| Formula | Symmetry | Method | Bulk modulus [GPa] |
|---|---|---|---|
| orthorhombic Ca2 Cl1 Cs2 F3 H2 | Fmmm, no. 69 | PET-MAD-S 1.6 (machine-learned potential) | 36 |
| orthorhombic Bi1 In1 Pd4 Sb2 | Imm2, no. 44 | GGA-PBEsol | 116 |
| Zr3Ti3SiAs2 | P-62m | MACE-MPA-0 (machine-learned potential) | 147 |
| monoclinic Cd3 Ru1 Zn3 | C2/m, no. 12 | PET-OMat-S (machine-learned potential) | 88 |
| tetragonal Ag1 Cu7 | P4/mmm, no. 123 | GGA-PBEsol | 160 |
| hexagonal Ni1 Pt1 Y1 | P-62m, no. 189 | PET-OMat-S (machine-learned potential) | 128 |
| triclinic C4 N7 P1 Zn4 | P1, no. 1 | PET-OMAD-S (machine-learned potential) | 66 |
| monoclinic Ag1 Al12 Cu1 | C2/m, no. 12 | EAM (force field) | 86 |
| trigonal Pb2 S1 Se2 Sn1 | P-3m1, no. 164 | GGA-PBEsol | 56 |
| Cu2HgSiSSe3 | Cm | SevenNet-l3i5 (machine-learned potential) | 59 |
| orthorhombic Hf1 Mo3 | Immm, no. 71 | PET-MAD-S 1.6 (machine-learned potential) | 179 |
| KNaGe2As2 | P3m1 | PET-OMAD-S (machine-learned potential) | 32 |
| orthorhombic La1 Ni3 Pd1 Pt1 | Imma, no. 74 | MACE-MPA-0 (machine-learned potential) | 133 |
| triclinic As5 P3 Zn4 | P1, no. 1 | PET-OMat-S+D3(BJ) (machine-learned potential) | 63 |
| orthorhombic C2 Ge1 Si1 | Pmn21, no. 31 | r²SCAN | 193 |
| orthorhombic Al1 In3 Mo2 Sc1 | Fmm2, no. 42 | HSE | 128 |
| monoclinic Ge1 Mg2 O6 Si1 | P21/c, no. 14 | SevenNet-l3i5+D3(BJ) (machine-learned potential) | 205 |
| tetragonal Bi1 Ga2 Mg5 | I4/mmm, no. 139 | BEEF-vdW | 39 |
| rhombohedral Ag1 Cu8 | R-3, no. 148 | PET-MAD-S 1.6 (machine-learned potential) | 128 |
| Y2HfGa2 | P4/mbm | PET-OMAD-S (machine-learned potential) | 72 |
| BaSr2Ag6 | P6/mmm | PET-OMat-S (machine-learned potential) | 32 |
| orthorhombic Fe2 Ga1 Mn1 | Immm, no. 71 | GGA-PBEsol | 158 |
| Ti5In2Sb | I4/mmm | GGA-PBEsol | 119 |
| SrIrZnSn | R3m | MACE-MPA-0 (machine-learned potential) | 57 |